Within PET-OMat-S (machine-learned potential), Al$_{3}$Ga$_{3}$N$_{5}$As (space group Cm, monoclinic) (biaxially strained by -1% in the (010) plane) is found to have an atomic volume of 12.6 Å3/atom.